Calculated properties

DFT (r2SCAN) gives FePd12Cu3 (P4/mmm) a volume of 14.2 Å3/atom.
DFT (r2SCAN) gives monoclinic Ca3RuC4 (C2/m) a volume of 15.9 Å3/atom.
DFT (r2SCAN) gives tetragonal Ca3LaMg4 (P4/mmm) a volume of 31.5 Å3/atom.
r²SCAN+rVV10 gives triclinic C9H18N2O3S (P-1) a volume of 8.5 Å3/atom.